DFT results

According to rev-vdW-DF2, the reaction Ru(CO)4* → Ru(CO)3* + CO* on Ru/Si-terminated CsCl-type RuSi(110) precovered with 5.1 Cl per nm² (0.97 nm² cell) (remark: the barrier may be too high, as the path starts above the reactants' lowest state; the saddle has no imaginary mode on a rigid slab; the layer rearranges into a higher form than its reference, and a lower one may exist) has a ruthenium-carbon distance in the activated complex (bond being broken) of 2.38 Å, a net adsorbate charge at the transition state from Bader analysis of -0.48 e and a zero-point energy contribution to the forward activation barrier of -0.01 eV.
According to rev-vdW-DF2, the reaction Ru(C2H5)Cp(CO)2* → Ru(C2H5)(CO)2* + (Cp)* on Ru(0001) precovered with 7.5 CO per nm² (1.59 nm² cell) (remark: DFT didn't follow the whole path) has a ruthenium-carbon distance in the activated complex (bond being broken) of 2.25 Å, a ν‡ (magnitude of the imaginary frequency, fixed slab) of 79 1/cm, a net adsorbate charge at the transition state from Bader analysis of -0.81 e and a zero-point energy contribution to the forward activation barrier of -0.13 eV.